DFT results

[r2SCAN] amorphous InGaZnO4 of low density (5.53 g/cm³), Zn atom (bonded to 4 O; 3.43 Å from the defect) at interstitial H (charge +1; as a hydroxyl; nearest metals Ga at 2.5 Å, In at 2.7 Å, In at 2.7 Å, In at 2.8 Å and Zn at 3.1 Å) (remark: not checked against measurements; a learned potential made the glass; without the cell's charged background, about 0.2 eV higher per unit of positive charge; with the core hole its sign may differ): initial-state zinc 1s core-electron binding energy minus its mean value in the film without defects = -0.42 eV, defect-induced initial-state shift in the Zn 1s binding energy of the same atom = 0.21 eV